DFT results

V7O13 (P-1, No. 2), neutral vanadium vacancy, V-rich; r2SCAN+U; defect formation energy 4.05 eV
SrZrP2 (R-3m); r2SCAN; net moment 0.00 μB per atom